Computed values

Al₄Si (space group No. 87), (101) facet, slab thickness = 13.5 Å
functional: TM
remark: doubtful
DOS near E_F (about ±0.2 eV): 0.364 states/eV per atom

Mg₃AuAg₂ (space group No. 123)
functional: r2SCAN+rVV10
DOS near E_F (about ±0.2 eV): 0.279 states/eV per atom

Hf₄InC₂Sb (space group No. 187)
functional: LDA
DOS near E_F (about ±0.2 eV): 0.341 states/eV per atom

LaRh₂CoGa₄ (space group No. 166), (112̄0) facet, slab thickness = 8.3 Å
functional: GGA-PBEsol
DOS near E_F (about ±0.2 eV): 0.632 states/eV per atom

Zr₃Al₂ (space group No. 136), (100) facet, slab thickness = 7.6 Å
functional: GGA-PBEsol
DOS near E_F (about ±0.2 eV): 1.262 states/eV per atom

VCrFeSi (space group F-43m), (110) surface, 6.0 Å film
functional: GGA-PBEsol
DOS near E_F (about ±0.2 eV): 0.839 states/eV per atom
spin polarisation near the Fermi level: -18.49 %
largest local magnetic moment (spin contribution): 2.145 Bohr magnetons

CaYCu₂Ge₂ (space group No. 164), (112̄0) facet, slab thickness = 6.3 Å
functional: r²SCAN
DOS near E_F (about ±0.2 eV): 0.656 states/eV per atom

In₂Ga₂STe₃ (space group No. 160), (112̄0) facet, slab thickness = 10.4 Å
functional: GGA-PBEsol
DOS near E_F (about ±0.2 eV): 0.258 states/eV per atom

WRu12 (space group Im-3), (001) surface, 7.1 Å film
functional: GGA-PBEsol
DOS near E_F (about ±0.2 eV): 1.222 states/eV per atom

Mn₄GeS₈ (space group No. 216), (001) facet, slab thickness = 9.3 Å
functional: r2SCAN+rVV10
DOS near E_F (about ±0.2 eV): 0.344 states/eV per atom
spin polarisation near the Fermi level: 85.09 %
largest local magnetic moment (spin contribution): 3.819 Bohr magnetons

BaSrCuGe (space group No. 160)
functional: GGA-PBEsol
DOS near E_F (about ±0.2 eV): 0.819 states/eV per atom
mean Fermi speed: 2.607 10⁵ m/s
G_H: 7.87 GPa
Hill-averaged Young's modulus: 20.64 GPa
C11: 48.03 GPa
C12: 6.64 GPa

Mg3Pd (space group P63/mmc), (11-20) surface, 11.5 Å film
functional: LDA
remark: doubtful
DOS near E_F (about ±0.2 eV): 0.524 states/eV per atom

Sc₃GeN (space group No. 127), (101) facet, slab thickness = 5.3 Å
functional: GGA-PBEsol
DOS near E_F (about ±0.2 eV): 0.948 states/eV per atom

Mg₈Bi (space group No. 139)
functional: LDA
DOS near E_F (about ±0.2 eV): 0.410 states/eV per atom

MnP-type PdGe (space group No. 62), (110) facet, slab thickness = 4.5 Å
functional: r²SCAN
remark: doubtful: the average over energy may be far from the value at the Fermi level itself, and can even change the other way
DOS near E_F (about ±0.2 eV): 0.395 states/eV per atom

Y₃ZnGa₃Ge₂ (space group No. 189)
functional: GGA-PBEsol
DOS near E_F (about ±0.2 eV): 0.341 states/eV per atom
G_H: 43.65 GPa
Hill-averaged Young's modulus: 111.4 GPa
C11: 129.5 GPa
C12: 58.46 GPa
C13: 56.03 GPa

LaPdCuSn2 (space group P21/m), (010) surface, 11.1 Å film
functional: r2SCAN+SOC
DOS near E_F (about ±0.2 eV): 0.516 states/eV per atom

Pt₅Au (space group No. 123), (110) facet, slab thickness = 7.9 Å
functional: HISS
DOS near E_F (about ±0.2 eV): 0.742 states/eV per atom

PtAg₂Cu₃ (space group No. 47), (110) facet, slab thickness = 8.8 Å
functional: rMS-RPBEl
DOS near E_F (about ±0.2 eV): 0.384 states/eV per atom

Au₃CuIn, thin film exposing the (100) face, roughly 8 angstroms thick, using the ordered phase's crystallographic axes
functional: GGA-PBEsol
DOS near E_F (about ±0.2 eV): 0.373 states/eV per atom

Mg6In2N (space group Fm-3m), (111) surface, 5.1 Å film
functional: r2SCAN+D3(BJ)-ATM+SOC
remark: doubtful
DOS near E_F (about ±0.2 eV): 0.473 states/eV per atom

Pd4CuAl3 (space group P4/mmm), (110) surface, 8.6 Å film
functional: r2SCAN+SOC
remark: doubtful
DOS near E_F (about ±0.2 eV): 0.340 states/eV per atom

CoNi₃Cu₄ (space group No. 160), (112̄0) facet, slab thickness = 6.2 Å
functional: r2SCAN+rVV10
DOS near E_F (about ±0.2 eV): 0.700 states/eV per atom
spin polarisation near the Fermi level: -56.85 %
largest local magnetic moment (spin contribution): 2.119 Bohr magnetons

Ta₂Mo₂C₃ (space group No. 12), (010) facet, slab thickness = 7.7 Å
functional: mBEEF
DOS near E_F (about ±0.2 eV): 0.501 states/eV per atom